Calculated properties

LDA run on TlBr, two-dimensional crystal, ε_biax = +1.6% in plane finished: ionization potential = 5.53 eV
r2SCAN run on rhombohedral ordered Mg0.8Cd0.2S in No. 160 finished: electron effective mass = 0.28 m_e
r2SCAN run on Mg2TeS in Cm finished: formation energy = -1.33 eV/atom
PBE run on Sb2RuFeO6 in C2/m, at 10 GPa (remark: doubtful) finished: largest spin moment on one atom = 1.960 μB
r2SCAN run on cubic Cs2NaBiF6 in No. 225 finished: hole mass (harmonic mean over directions) = 5.737 m_e
LDA run on Hf3TiO8 in Pmm2 finished: computed band gap = 2.68 eV
WC run on hexagonal TlCuAl2O4 in No. 187 finished: computed band gap = 0.00 eV
AM05 run on rhombohedral Sr2LaRuO6 in No. 148 (remark: doubtful: it includes the strain energy of another functional's geometry) finished: formation energy = -2.45 eV/atom
r2SCAN run on MnFe3Pd2Pt2 in P4mm finished: density of states within about 0.2 eV of the Fermi level = 0.592 states/eV per atom, spin polarisation near the Fermi level = -59.01 %, largest spin moment on one atom = 4.130 μB
PW91 run on AuAg4 in R-3m finished: volume = 17.8 Å³/atom
PBE run on hexagonal ordered Ta0.5Nb0.5N in No. 187, ordered, space group P-6m2, 50% unlike pairs finished: density of states within about 0.4 eV of the Fermi level = 0.189 states/eV per atom
rev-vdW-DF2 run on orthorhombic ordered TlCl0.5I0.5 in No. 38, (001) in-plane biaxial strain of -2.4% finished: volume = 34.2 Å³/atom